First-principles data

With r2SCAN with spin–orbit coupling, we obtain for ordered Sr0.5Ca1.5Sn (Pmc21) (remark: The undoped crystal's own electrons and holes change the coefficient by 10 μV/K or more up to 10¹⁸ per cm³ at 600 K and up to 10¹⁹ at 900 K, and the second set's often at heavier doping and lower temperature too. Those values, of which some even have their sign reversed, hang on the gap, and on giving electrons and holes the same relaxation time. r2SCAN usually makes a gap too narrow. HSE06 gives these bands a gap of 0.57 eV) a Seebeck coefficient at zero doping and T = 300 K of -258 μV/K, a Seebeck coefficient at zero doping and T = 600 K of -160 μV/K and a Seebeck coefficient at zero doping and T = 900 K of -147 μV/K.
With r2SCAN meta-GGA, we obtain for DyCu4Al8 (I4/mmm) a highest lattice vibrational frequency of 390 cm^-1, a mean phonon frequency of 218 cm^-1, a Debye temperature from the mean lattice vibrational frequency of 418 K, a widest phononic band gap of 18 cm^-1, a ZPE of 40.5 meV per atom and a mass-specific isochoric heat capacity at 298 K of 0.463 kJ/(kg K).
Calculations on PtAsP (P213) with r2SCAN meta-GGA yield a maximum longitudinal piezoelectric modulus e of 0.01 C/m², a maximum d_33 over all directions of 0.0 pC/N, a maximum shear piezoelectric response d_shear of 0.0 pC/N, an absolute hydrostatic piezoelectric constant d_h of 0.0 pC/N, a longitudinal g_max of 0.1 mV m/N and a square of the maximum thickness-mode electromechanical coupling factor of 0.0 %.
With r2SCAN with spin–orbit coupling, we obtain for ordered HfSe0.5S1.5 (P-3m1) (remark: The undoped crystal's own electrons and holes change the coefficient by 10 μV/K or more up to 10¹⁸ per cm³ at 900 K, and the second set's often at heavier doping and lower temperature too. Those values hang on the gap, and on giving electrons and holes the same relaxation time. r2SCAN usually makes a gap too narrow. HSE06 gives these bands a gap of 1.44 eV) an intrinsic Seebeck coefficient along the a axis at 600 K of -259 μV/K, an intrinsic Seebeck coefficient along the a axis at 900 K of -157 μV/K, a Seebeck coefficient S_c of the undoped material at 600 K of 694 μV/K and a Seebeck coefficient S_c of the undoped material at 900 K of 551 μV/K.
Calculations on holes in Ag3In(AsO4)2 (C2/m) with HSE06 with spin–orbit coupling yield a Seebeck coefficient (1e+18 cm⁻³ doping, 900 K) of 794 μV/K, a Seebeck coefficient (1e+19 cm⁻³ doping, 900 K) of 596 μV/K, a Seebeck coefficient (1e+20 cm⁻³ doping, 900 K) of 397 μV/K and a Seebeck coefficient (1e+21 cm⁻³ doping, 900 K) of 196 μV/K.
Calculations on Nd4Sb3 (I-43d) with r2SCAN+rVV10 yield a pressure coefficient dω/dp of the highest optical phonon of 3.9 cm-1/GPa, a mode Grüneisen parameter γ(ω_max) of 1.70, a minimum phonon Gruneisen parameter with a low-frequency cutoff of 50 cm-1 of 0.4 and a bulk modulus B of 66 GPa.
Calculations on free holes in Ag4TeO5 (I4/m) with r2SCAN with spin–orbit coupling (remark: The undoped crystal's own electrons and holes change the coefficient by 10 μV/K or more up to 10¹⁹ per cm³ at 300 K, up to 10²¹ at 600 K and up to 10²¹ at 900 K, and the second set's often at heavier doping and lower temperature too. Those values, of which some even have their sign reversed, hang on the gap, and on giving electrons and holes the same relaxation time. r2SCAN usually makes a gap too narrow. HSE06 gives these bands a gap of 0.86 eV) yield a largest ratio of power factor to scattering time at 300 K of 15 ×10¹⁰ W/(m K² s), a largest ratio of power factor to scattering time at 600 K of 25 ×10¹⁰ W/(m K² s) and a largest ratio of power factor to scattering time at 900 K of 16 ×10¹⁰ W/(m K² s).
Calculations on LuAuSi (P-6m2) with r2SCAN with spin–orbit coupling (remark: The undoped crystal's own electrons and holes change the coefficient by 10 μV/K or more up to 10²⁰ per cm³ at 300 K, up to 10²⁰ at 600 K and up to 10²¹ at 900 K, and the second set's often at heavier doping and lower temperature too. Those values, of which some even have their sign reversed, hang on the overlap, and on giving electrons and holes the same relaxation time. r2SCAN can close a real gap. HSE06 gives these bands no gap) yield a σ/τ (undoped, 300 K) of 85 ×10¹⁸ per Ω m s, a σ/τ (undoped, 600 K) of 86 ×10¹⁸ per Ω m s and a σ/τ (undoped, 900 K) of 88 ×10¹⁸ per Ω m s.
Calculations on ZnGa2S4 (P-42m) with r2SCAN meta-GGA yield a C11 of 89.1 GPa, a C12 of 53.4 GPa, a C13 of 39.9 GPa, a C33 of 83.2 GPa, a C44 of 44.7 GPa and a C66 of 58.1 GPa.
With r2SCAN with spin–orbit coupling, we obtain for free holes in BiSe2 (C2/m) (remark: The undoped crystal's own electrons and holes change the coefficient by 10 μV/K or more up to 10¹⁸ per cm³ at 600 K and up to 10¹⁹ at 900 K, and the second set's often at heavier doping and lower temperature too. Those values hang on the gap, and on giving electrons and holes the same relaxation time. r2SCAN usually makes a gap too narrow. HSE06 gives these bands a gap of 0.99 eV) a largest ratio of power factor to scattering time at 300 K of 26 ×10¹⁰ W/(m K² s), a largest ratio of power factor to scattering time at 600 K of 52 ×10¹⁰ W/(m K² s) and a largest ratio of power factor to scattering time at 900 K of 73 ×10¹⁰ W/(m K² s).
With r2SCAN and r2SCAN+rVV10, we obtain for Cs3BiSe3 (P213) a clamped-ion dielectric permittivity ε(∞) of 4.05, a lattice contribution to the permittivity ε_latt of 3.60, a refractive index of 2.01, a Δn of 0.000, a reflectivity below the band gap of 0.113 and an α_e of 35.2 Å³ per formula unit.
Calculations on CB electrons in Li2SnS3 (C2/c) with r2SCAN with spin–orbit coupling yield a largest ratio of power factor to scattering time at 300 K of 9.1 ×10¹⁰ W/(m K² s), a largest ratio of power factor to scattering time at 600 K of 19 ×10¹⁰ W/(m K² s) and a largest ratio of power factor to scattering time at 900 K of 24 ×10¹⁰ W/(m K² s).
Calculations on zinc-blende CdSe (F-43m) with r2SCAN meta-GGA yield a Kurtz–Perry effective second-harmonic generation coefficient d_KP of 29.5 pm/V, a maximum SHG coefficient d for parallel pump and harmonic polarizations of 40.3 pm/V, a refractive index of 2.556 and a nonlinear optical Miller delta δ_M of 0.174 pm/V. Measurements on CdSe (wurtzite, P63mc) find a refractive index of 2.57 (single crystal).
Calculations on Cu2HgGeSeS3 (Cm) with r2SCAN with spin–orbit coupling (remark: The undoped crystal's own electrons and holes change the coefficient by 10 μV/K or more up to 10¹⁸ per cm³ at 300 K, up to 10¹⁹ at 600 K and up to 10²⁰ at 900 K, and the second set's often at heavier doping and lower temperature too. Those values, of which some even have their sign reversed, hang on the gap, and on giving electrons and holes the same relaxation time. r2SCAN usually makes a gap too narrow. HSE06 gives these bands a gap of 0.95 eV) yield a S_undoped(300 K) with DOS scattering of -325 μV/K, a S_undoped(600 K) with DOS scattering of -148 μV/K and a S_undoped(900 K) with DOS scattering of -98 μV/K.
With r2SCAN+rVV10, we obtain for Cu(IO3)2·2H2O (P21/c) (calculated at 300 K) a lattice heat conductivity of 2.4 W m-1 K-1, a monoisotopic lattice thermal conductivity of 2.4 W m-1 K-1, a κ_L at 100 nm grain size of 2.0 W m-1 K-1, a lattice contribution to the thermal diffusivity of 1.1 mm²/s, an isochoric volumetric heat capacity of 2.29 MJ/(m³ K) and a specific-heat-weighted anharmonic phonon linewidth in percent of frequency of 3.6.
With r2SCAN meta-GGA, we obtain for KLaP4O12 (P21) a square root of the per-axis mean-square displacement (MSD) of K at 298 K of 0.152 Å, a square root of the per-axis mean-square displacement (MSD) of La at 298 K of 0.079 Å, a square root of the per-axis mean-square displacement (MSD) of P at 298 K of 0.085 Å and a square root of the per-axis mean-square displacement (MSD) of O at 298 K of 0.119 Å.